Within r2SCAN, an In atom (neighbours O at 2.04, 2.11, 2.16, 2.24 and 2.26 Å; H at 2.13 Å; nearest metal Zn at 3.04 Å; 2.13 Å from the defect) at an O vacancy holding two H (charge +1; as two H on metals; the missing O was bonded to 3 In and 1 Zn; nearest metals Zn at 1.7 Å, In at 2.3 Å, In at 2.3 Å, In at 2.5 Å and Zn at 3.0 Å) in amorphous InGaZnO4 (remark: a learned potential made the glass; the structure isn't a minimum in HSE06; this method's Ga and In couplings were 30 to 70% too small in two measured radicals; the isotropic part lacks core polarization; this form is never the stable one in HSE06) is found to have an isotropic ¹¹⁵In hyperfine coupling of 18.8 MHz, a principal ¹¹⁵In hyperfine value (smallest in size) of 2.6 MHz, a principal ¹¹⁵In hyperfine value (middle in size) of 8.0 MHz and a principal ¹¹⁵In hyperfine value (largest in size) of 45.9 MHz.